At the vdW-DF level, a (112̄0)-oriented surface of TaWN in P3m1 (6.1 Å film) shows a D(E) averaged from about 0.2 eV below to about 0.2 eV above EF of 0.496 states/eV per atom. According to HSE06 hybrid DFT, the (10-10) surface of Ti3In3Al2 in P-62m (19.2 Å film) has a D(E) averaged from about 0.2 eV below to about 0.2 eV above EF of 0.370 states/eV per atom. At the HSE06 hybrid DFT level, a (0 0 1)-oriented surface of Y₂Ta₂C₃ in C2/m (16.3 Å film) shows a D(E) averaged from about 0.2 eV below to about 0.2 eV above EF of 0.329 states/eV per atom. At the HSEsol level, the (101) surface of V8W in I4/mmm (11.3 Å film) shows a D(E) averaged from about 0.2 eV below to about 0.2 eV above EF of 0.859 states/eV per atom. According to r²SCAN+D3(BJ), the (11-20) surface of HfTaCN in P3m1 (9.3 Å film) has a D(E) averaged from about 0.2 eV below to about 0.2 eV above EF of 0.420 states/eV per atom. According to GGA-PBEsol, a (1 0 1)-oriented surface of V₄WRu in P4/mmm (11.3 Å film) has a D(E) averaged from about 0.2 eV below to about 0.2 eV above EF of 0.867 states/eV per atom. At the r2SCAN meta-GGA level, the (010) surface of HfNbTi2C4 in Cm (6.3 Å film) shows a D(E) averaged from about 0.2 eV below to about 0.2 eV above EF of 0.447 states/eV per atom. According to r²SCAN+rVV10, a (0 0 1)-oriented surface of Co₃PdNi in Cmcm (8.1 Å film) has a D(E) averaged from about 0.2 eV below to about 0.2 eV above EF of 0.840 states/eV per atom, a spin polarization near the Fermi level of -65.97 % and a largest local magnetic moment (spin contribution) of 2.137 Bohr magnetons. At the r²SCAN+rVV10 level, the (110) surface of MgNi2Sb in Fm-3m (4.3 Å film) (remark: doubtful) shows a D(E) averaged from about 0.2 eV below to about 0.2 eV above EF of 0.635 states/eV per atom. As measured, Fe2O3 (R-3c) has an ordered moment of 5 μB (α, corundum, for Fe, approximate, neutron diffraction). According to GGA-PBEsol, Fe₂O₃ in R3̄c has a D(E) averaged from about 0.2 eV below to about 0.2 eV above EF of 0.799 states/eV per atom, a spin polarization near the Fermi level of -98.01 % and a largest local magnetic moment (spin contribution) of 0.933 Bohr magnetons. At the GGA-PBEsol level, a (101̄0)-oriented surface of SrPt₂CuSi₂ in P3̄m1 (14.4 Å film) shows a D(E) averaged from about 0.2 eV below to about 0.2 eV above EF of 0.473 states/eV per atom. At the r²SCAN+SOC level, a (1 1 0)-oriented surface of AgCu₂GaS₄ in Pmn2₁ (9.7 Å film) shows a D(E) averaged from about 0.2 eV below to about 0.2 eV above EF of 0.671 states/eV per atom.